Calculated properties

Q: What does HSE06+rVV10 on r2SCAN+rVV10 geometries give for one Mn atom on suspended single-layer 1H-WS2 with two vertically aligned S vacancies, one per face (remark: the same calculation in r2SCAN+rVV10 missed its lab check)?
A: The E_ads at the most favorable site, referenced to the isolated atom, positive for binding is 2.52 eV, the energy at the penetration transition state, referenced to the free atom is 2.33 eV, the lowest-energy-site energy with respect to an adatom on the pristine monolayer is -2.19 eV and the energy difference between the penetration transition state and an adatom on the pristine sheet, positive if the transition state is higher is 2.66 eV.

Task: estimate the r²SCAN result for the Ti_Al-H_i pair in CuAl2 in I4/mcm, No. 140 (theta-phase crystal structure, 96 atomic sites per supercell) (remark: not checked against measurements; the interaction reaches far, so further shells and periodic images may matter).
Answer: maximum binding energy among the configurations examined (attraction positive) 0.172 eV

Q: What does HSE06+rVV10 on r2SCAN+rVV10 geometries give for one Au atom on substrate-free monolayer 1H-MoS2 with a Mo-centred vacancy including three of its first-shell S atoms (cut from the top face) (remark: the same calculation in r2SCAN+rVV10 missed its lab check)?
A: The E_ads at the most favorable site, referenced to the isolated atom, positive for binding is 3.46 eV, the energy at the penetration transition state, referenced to the free atom is -2.80 eV, the lowest-energy-site energy with respect to an adatom on the pristine monolayer is -2.66 eV and the energy difference between the penetration transition state and an adatom on the pristine sheet, positive if the transition state is higher is -2.00 eV.

Q: What does r²SCAN give for the W-N pair (W on Al's site and interstitial N) in Al in Fm-3m (108-site supercell, 3.50 Å apart, sharing 2 host neighbours, N beside 4 Al) (remark: not checked against measurements; the interaction reaches far, so further shells and periodic images may matter; may not be converged with the k-mesh)?
A: The Eb (positive if bound) is -0.120 eV.

Q: What does r2SCAN+rVV10 give for one Au atom on free-standing monolayer h-BN with a single B vacancy, at 4% biaxial tension (remark: this method missed its lab check)?
A: The E_ads at the most favorable site, referenced to the isolated atom, positive for binding is 4.26 eV, the energy at the penetration transition state, referenced to the free atom is -3.62 eV, the lowest-energy-site energy with respect to bulk gold is -0.44 eV, the saddle-point energy for Au permeation through the sheet, relative to bulk Au is 0.20 eV, the lowest-energy-site energy with respect to an adatom on the pristine monolayer is -3.63 eV and the energy difference between the penetration transition state and an adatom on the pristine sheet, positive if the transition state is higher is -2.99 eV.

Task: estimate the HSE06+rVV10 on r2SCAN+rVV10 geometries result for one Na atom on free-standing graphene with a divacancy whose 4 rim atoms are replaced by N (remark: the same calculation in r2SCAN+rVV10 missed its lab check).
Answer: E_ads at the most favorable site, referenced to the isolated atom, positive for binding 3.49 eV, energy at the penetration transition state, referenced to the free atom -2.50 eV, lowest-energy-site energy with respect to an adatom on the pristine monolayer -2.69 eV and energy difference between the penetration transition state and an adatom on the pristine sheet, positive if the transition state is higher -1.70 eV

Task: estimate the rev-vdW-DF2 on r2SCAN+rVV10 geometries result for one Pt atom on substrate-free graphene with a V6 hole (one C6 ring removed) and one H attached to each of its 6 rim atoms (remark: the same calculation in r2SCAN+rVV10 missed its lab check).
Answer: E_ads at the most favorable site, referenced to the isolated atom, positive for binding 2.35 eV, energy at the penetration transition state, referenced to the free atom -1.38 eV, lowest-energy-site energy with respect to an adatom on the pristine monolayer -0.50 eV and energy difference between the penetration transition state and an adatom on the pristine sheet, positive if the transition state is higher 0.47 eV

Q: What does HSE06-D3(BJ) on r2SCAN+rVV10 geometries give for Br/graphene (single atom, free-standing sheet, C₆-ring vacancy with its 6 edge atoms replaced by N) (remark: barely checked against measurements)?
A: The binding energy Eb at the lowest-energy site (with respect to the isolated atom, positive for binding) is 0.43 eV and the energy relative to ½ Br2 (at its deepest site) is 0.72 eV.

Q: What does r²SCAN give for the Zn-N pair (Zn on Cu's site and interstitial N) in Cu in Fm-3m (108-site supercell, 1.99 Å apart, sharing 4 host neighbours, N beside 5 Cu) (remark: not checked against measurements)?
A: The Eb (positive if bound) is -0.090 eV.

Task: estimate the r2SCAN+rVV10 result for Mo (single atom) / free-standing pristine 1L GaS (remark: this method missed its lab check).
Answer: E_ads at the most favorable site, referenced to the isolated atom, positive for binding 2.51 eV and lowest-energy-site energy with respect to bulk molybdenum 3.48 eV

Task: estimate the r2SCAN+rVV10 result for lone indium adatom on suspended monolayer 1H-MoSe2 with one oxygen dopant replacing an Se atom of the upper face (remark: this method missed its lab check).
Answer: E_ads at the most favorable site, referenced to the isolated atom, positive for binding 1.80 eV, energy at the penetration transition state, referenced to the free atom 3.45 eV, lowest-energy-site energy with respect to bulk indium 0.85 eV, saddle-point energy for In permeation through the sheet, relative to bulk In 6.09 eV, lowest-energy-site energy with respect to an adatom on the pristine monolayer -0.59 eV and energy difference between the penetration transition state and an adatom on the pristine sheet, positive if the transition state is higher 4.66 eV

Task: estimate the HSE06+rVV10 on r2SCAN+rVV10 geometries result for one K atom on defect-free freestanding single-layer 1T-TiS2 (remark: the same calculation in r2SCAN+rVV10 missed its lab check).
Answer: E_ads at the most favorable site, referenced to the isolated atom, positive for binding 3.17 eV and energy at the penetration transition state, referenced to the free atom 3.01 eV

Task: estimate the RPBE on r2SCAN+rVV10 geometries result for Pd single atom on free-standing 1L 1H-MoS2 with an opposite-face S divacancy at minimum separation, at 6% biaxial tensile strain (remark: the same calculation in r2SCAN+rVV10 missed its lab check).
Answer: E_ads at the most favorable site, referenced to the isolated atom, positive for binding 3.45 eV, energy at the penetration transition state, referenced to the free atom -2.75 eV, lowest-energy-site energy with respect to an adatom on the pristine monolayer -1.58 eV and energy difference between the penetration transition state and an adatom on the pristine sheet, positive if the transition state is higher -0.88 eV

Task: estimate the r2SCAN+rVV10 result for one Al atom on free-standing graphene with a single C vacancy, at 2% biaxial tension (remark: this method missed its lab check).
Answer: E_ads at the most favorable site, referenced to the isolated atom, positive for binding 6.18 eV, energy at the penetration transition state, referenced to the free atom -5.62 eV, lowest-energy-site energy with respect to bulk aluminum -2.45 eV, saddle-point energy for Al permeation through the sheet, relative to bulk Al -1.89 eV, lowest-energy-site energy with respect to an adatom on the pristine monolayer -4.94 eV and energy difference between the penetration transition state and an adatom on the pristine sheet, positive if the transition state is higher -4.38 eV

Q: What does HSE06+rVV10 on r2SCAN+rVV10 geometries give for one Ni atom on free-standing monolayer 1H-WS2 with one S vacancy in the upper face (remark: the same calculation in r2SCAN+rVV10 missed its lab check)?
A: The E_ads at the most favorable site, referenced to the isolated atom, positive for binding is 3.53 eV, the energy at the penetration transition state, referenced to the free atom is 1.52 eV, the lowest-energy-site energy with respect to an adatom on the pristine monolayer is -1.44 eV and the energy difference between the penetration transition state and an adatom on the pristine sheet, positive if the transition state is higher is 3.60 eV.

Task: estimate the HSE06+rVV10 on r2SCAN+rVV10 geometries result for single Bi atom on unsupported 1H-phase WSe2 monolayer with a pore left by removing one W and its full shell of six Se (remark: the same calculation in r2SCAN+rVV10 missed its lab check; the empty opening is metastable).
Answer: E_ads at the most favorable site, referenced to the isolated atom, positive for binding 6.25 eV and lowest-energy-site energy with respect to an adatom on the pristine monolayer -5.90 eV

Q: What does r2SCAN+rVV10 give for Zr adatom on free-standing 1L 1H-MoS2 with one V_Mo point defect (remark: this method missed its lab check)?
A: The E_ads at the most favorable site, referenced to the isolated atom, positive for binding is 13.92 eV, the lowest-energy-site energy with respect to bulk zirconium is -7.96 eV and the lowest-energy-site energy with respect to an adatom on the pristine monolayer is -10.96 eV.

Q: What does HSE06+rVV10 on r2SCAN+rVV10 geometries give for Mn adatom on freestanding pristine h-BN monolayer, biaxially stretched by 4% (remark: the same calculation in r2SCAN+rVV10 missed its lab check)?
A: The E_ads at the most favorable site, referenced to the isolated atom, positive for binding is 0.17 eV and the energy at the penetration transition state, referenced to the free atom is 5.35 eV.

Task: estimate the HSE06+rVV10 on r2SCAN+rVV10 geometries result for one Nb atom on suspended single-layer 1H-MoSe2 with two vertically aligned Se vacancies, one per face (remark: the same calculation in r2SCAN+rVV10 missed its lab check).
Answer: E_ads at the most favorable site, referenced to the isolated atom, positive for binding 5.92 eV, energy at the penetration transition state, referenced to the free atom -3.89 eV, lowest-energy-site energy with respect to an adatom on the pristine monolayer -3.65 eV and energy difference between the penetration transition state and an adatom on the pristine sheet, positive if the transition state is higher -1.62 eV

Q: What does r2SCAN+rVV10 give for Bi adatom on free-standing 1L 1H-WS2 with one V_W point defect (remark: this method missed its lab check)?
A: The E_ads at the most favorable site, referenced to the isolated atom, positive for binding is 2.90 eV, the energy at the penetration transition state, referenced to the free atom is -0.76 eV, the lowest-energy-site energy with respect to bulk bismuth is -0.35 eV, the saddle-point energy for Bi permeation through the sheet, relative to bulk Bi is 1.79 eV, the lowest-energy-site energy with respect to an adatom on the pristine monolayer is -2.62 eV and the energy difference between the penetration transition state and an adatom on the pristine sheet, positive if the transition state is higher is -0.49 eV.

Q: What does HSE06+rVV10 on r2SCAN+rVV10 geometries give for one Ta atom on defect-free freestanding single-layer 1T-TiS2 (remark: the same calculation in r2SCAN+rVV10 missed its lab check; a lower state that displaces an atom of the sheet isn't counted)?
A: The E_ads at the most favorable site, referenced to the isolated atom, positive for binding is 7.23 eV.

Q: What does RPBE on r2SCAN+rVV10 geometries give for one Ir atom on free-standing pristine monolayer h-BN, at 2% biaxial tension (remark: the same calculation in r2SCAN+rVV10 missed its lab check)?
A: The E_ads at the most favorable site, referenced to the isolated atom, positive for binding is 0.36 eV and the energy at the penetration transition state, referenced to the free atom is 3.73 eV.

Task: estimate the HSE06+rVV10 on r2SCAN+rVV10 geometries result for one Ni atom on a substrate-free 1T-HfS2 single layer with an isolated S vacancy in the upper atomic plane of S (remark: the same calculation in r2SCAN+rVV10 missed its lab check).
Answer: E_ads at the most favorable site, referenced to the isolated atom, positive for binding 3.75 eV, energy at the penetration transition state, referenced to the free atom -2.07 eV, lowest-energy-site energy with respect to an adatom on the pristine monolayer -0.41 eV and energy difference between the penetration transition state and an adatom on the pristine sheet, positive if the transition state is higher 1.27 eV

Task: estimate the RPBE on r2SCAN+rVV10 geometries result for one Y atom on free-standing monolayer h-BN with a six-atom hole (one ring) (remark: the same calculation in r2SCAN+rVV10 missed its lab check).
Answer: E_ads at the most favorable site, referenced to the isolated atom, positive for binding 7.62 eV and lowest-energy-site energy with respect to an adatom on the pristine monolayer -7.67 eV